Computed values

1. rocksalt BaTe (Fm-3m): r2SCAN+rVV10 crystal density 5.10 g/cm3, energy relative to competing phases -314 meV per atom, cohesive energy 4.48 eV atom⁻¹ [lab value: density = 5.13 g/cm³ (298 K), cohesive energy = 707 kJ/mol (heats of formation)]
2. trigonal Al7La16N12 (P-3m1): LDA bulk elastic modulus 98 GPa
3. monoclinic ScBiO4 (P2/c): HSE06+D3 calculated E_g 2.93 eV
4. rhombohedral In6HgCu6BaO14 (R-3): HSE06 formation energy from the elements -1.24 eV atom⁻¹
5. trigonal Sc8C3O6 (P-31m): HSE06 calculated E_g 1.20 eV
6. tetragonal GaIn3S6 (I41/amd): r2SCAN+rVV10 net spin moment 0.00 Bohr magnetons per atom
7. Ga2SbAs (I-42d): G0W0 with spin-orbit coupling calculated E_g 0.93 eV [lab value: GaAs0.5Sb0.5 (alloy, F-43m): band gap = 0.81 eV]
8. tetragonal TaZr4N5 (I4/mmm), neutral vacancy on the N sublattice (V_N): r²SCAN total magnetic moment change ΔM upon vacancy formation 0.00 μB
9. rhombohedral BiYSe3 (R3m), neutral vacancy on the Bi sublattice (V_Bi), bismuth chemical potential at its upper limit: r2SCAN+rVV10 formation enthalpy 3.18 eV
10. CaCoPt4AuSn (P4/mmm): r²SCAN largest local moment 2.07 μB, magnetisation μ_0M 0.00 T, Fermi-level spin polarization magnitude 0.00 %, ferromagnetic stabilization energy relative to the lowest competing magnetic order -39 meV per magnetic atom
11. V2NiPt5 (P4/mmm): r²SCAN crystal density 16.58 g/cm3, energy relative to competing phases 20 meV per atom, cohesive energy 5.79 eV atom⁻¹, N(E_F) 0.79 per eV per atom
12. Lu4GaTe3 (P2/c), (10-1) surface: r²SCAN (remark: on (10−1), N next to Lu, H to Ga and Lu) r²SCAN barrier height ΔE‡ for dissociating adsorbed NH3 0.94 eV, energy of the NH3 dissociation transition state with the r2SCAN functional -0.25 eV, r2SCAN final-state (FS) energy of NH3 split into neighbouring adsorbates -1.21 eV
13. Cu6IrO8 (P-1): r²SCAN cell volume per atom 10.8 Å3/atom
14. Ba2MgPt2Zn (P-4m2): r²SCAN cell volume per atom 26.0 Å3/atom
15. Li2CO3·H2O (C2/c), (001) surface: HSE06, as a correction to r2SCAN+rVV10 E_vac − E_VBM (HSE06) 7.14 eV, hybrid-functional (HSE06) electron affinity at the most stable facet 0.29 eV
16. Sc6V24C25 (P1), interstitial H: r²SCAN binding energy E_b of one inserted H atom 0.43 eV, relaxation volume Ω_rel of an interstitial hydrogen atom 1.0 Å³, change in the cell's net magnetic moment due to a single hydrogen interstitial 0.00 μB